Simulation summary

Cu2HgSnTe4 (space group I-42m), r2SCAN structure by PBEsol + Boltzmann transport with a constant mean free path (remark: the same calculation in r2SCAN missed its lab check; without dispersion, so weakly bound layers or chains may lie too far apart; its Fermi surface is small, so slight doping could change this greatly; it has a gap, or nearly one, in some functional, so may be no metal) -> ordinary weak-field Hall coefficient at 295 K (negative if electron-like) (field along a) 60.1 ×10⁻¹⁰ m³/C, ordinary weak-field Hall coefficient at 295 K (negative if electron-like) (field along c) -89.0 ×10⁻¹⁰ m³/C, ordinary weak-field Hall coefficient at 295 K (negative if electron-like) (averaged over directions) 10.4 ×10⁻¹⁰ m³/C
reaction 5/2 Zn(C2H5)2(g) + RuF5(g) → Ru(s) + 5/2 ZnF2(g) + 5/2 C2H4(g) + 5/2 C2H6(g) by ωB97M-V with measured sublimation enthalpies (remark: this method missed its lab check) -> reaction enthalpy at 298 K -6.78 eV
NiAl(110) (clean surface), surface Al atom (bonded to 6 Ni and 2 Al, and to N of the adsorbate; 0.3 Å above the adsorbate-free surface's top heavy atom) beside intact adsorbed HNEt2, coverage 1.08 per nm² by PBEsol ΔSCF on r²SCAN+rVV10 geometries (remark: its lab check passed, but had no case like this; its calibration, in a metal, may not carry over) -> core-level Al 2p3/2 binding energy (from the Fermi level, calibrated to one measured line) 72.76 eV
amorphous InGaZnO4 of low density (5.24 g/cm³), O atom (bonded to 1 In, 1 Ga and 2 Zn; to 1 In, 1 Ga and 1 Zn without the defect; 3.05 Å from the defect) at an O vacancy (charge 0; the missing O was bonded to 1 In and 2 Zn; nearest metals Zn at 1.6 Å, In at 1.8 Å, Zn at 2.1 Å, Zn at 3.8 Å and In at 4.0 Å) by HSE06 on r²SCAN geometries (remark: such values missed their lab check; a learned potential made the glass) -> quadrupole coupling C_Q of ¹⁷O -4.08 MHz
a-Si$_3$N$_4$ with an areal density of 4.3 per nm² for NH$_2$ and 4.3 per nm² for NH, reaction Mo(CO)6 → Mo(CO)5* + CO at a full inhibitor layer of hexafluoroacetylacetone (enol) (bound by Hhfac + NH2* → C5HO2F6* + NH3; 1.7 per nm²), less one molecule per cell,, 1.16 nm² cell by optB88-vdW//r²SCAN+rVV10 (remark: not checked against measurements; its edge-sharing tetrahedra may be unusually reactive; one patch of a glass that a learned potential made; the slab has a lower form) -> transition-state energy (relative to the separated reactants) 0.70 eV, activation barrier (from the adsorbed state) 1.59 eV, shift of the transition-state energy by the inhibitor (inhibited less uninhibited surface, each at its best site) 0.28 eV, reaction energy (from the separated reactants to the adsorbed products) 0.03 eV, reaction energy (from the separated reactants to the separated products) 0.23 eV
Si2N2O (space group Cmc21), B on Si's site, charge +1, spin 1, about C1 symmetry, nucleus: N with 1 B at 1.63 Å and 2 Si at 1.82 Å, with the most spin by DD-PBE0 on HSE06 geometries -> isotropic ¹⁴N hyperfine coupling a 17.4 MHz, axial ¹⁴N hyperfine coupling b (A∥ = a + 2b) 19.9 MHz, quadrupole coupling eQVzz/h of ¹⁴N 4.15 MHz, net spin on the atom (in its Voronoi cell) 0.844 electrons
bare TiN(100), reaction MoOF4 → MoOF3* + F* at a full inhibitor layer of aniline (bound by aniline → C6H6N* + ½ H2; 4.5 per nm²), 1.78 nm² cell by r²SCAN+rVV10 (remark: the inhibitors move aside, over an unknown barrier) -> Bader charge of the reacting Mo atom at the transition state 2.33 e, Bader charge of the reacting F atom at the transition state -0.74 e
hydroxylated ZrO$_2$(-111) in the monoclinic phase, with 4.5 bridging OH/nm², reaction butanal → C4H8O* (in which its C bonds to the surface's O), 1.33 nm² cell by r²SCAN+rVV10 (remark: not checked against measurements) -> reaction energy (from the separated reactants to the adsorbed products) -1.44 eV
amorphous HfO$_2$ film surface with an areal OH density of 6.7/nm², reaction OH* + PhCOOH → C7H5O2* + H2O (PhCOOH = benzoic acid), 1.19 nm² cell by r²SCAN+rVV10 (remark: not checked against measurements; one patch of a glass that a learned potential made; other bonds change too) -> reaction energy (from the separated reactants to the separated products) 0.11 eV, desorption energy of the gaseous product 1.81 eV
am-Al$_2$O$_3$ with a surface OH concentration of 7.2 per nm², surface Al atom (bonded to 4 O, and to N of the adsorbate; 1.5 Å below the adsorbate-free surface's top heavy atom) beside intact adsorbed NH, coverage 0.90 per nm² by r²SCAN ΔSCF on r²SCAN+rVV10 geometries (remark: one small patch, and a learned potential made the glass; the surface is metastable, as it has a lower form; at best metastable, as a reacted form is lower; a bond of the surface opens) -> core-level Al 2p3/2 binding-energy shift (relative to the substrate's own line) 0.74 eV, initial-state part of the Al 2p3/2 shift (relative to the substrate's own line) 0.36 eV, final-state (screening) part of the Al 2p3/2 shift (relative to the substrate's own line) 0.38 eV
gaseous InH2F, name: fluorodihydridoindium by binary-encounter-Bethe (BEB) theory on Hartree-Fock orbitals with an ωB97M-V threshold (remark: not checked against measurements) -> peak total electron-impact ionization cross section 5.48 Å², electron energy at the peak of the ionization cross section 94 eV
anatase-phase TiO$_2$ with 2 Y substituted for Ti and 1 O atom removed in a cell of 16 formula units, lowest arrangement found, stress-free, space group Pm, the ideal anatase cell's axes a ≤ b, single domain at 0 K and fixed strain by LDA (remark: the same calculation in r2SCAN+rVV10 missed its lab check; the anatase cell is probably only metastable; a very soft mode makes the permittivity uncertain along one axis; functionals disagree on whether it's polar; the cell is polar, so this may be a frozen ferroelectric's response) -> lowest principal static permittivity 22.3, middle principal static permittivity 44.4, highest principal static permittivity 131